Computed values

A C dopant on a Si site in NiSi (Pmmn) (1 out of 16) was studied in r2SCAN+SOC (remark: doubtful: it includes the strain energy of another functional's geometry), where its substitution energy equals 3.56 eV.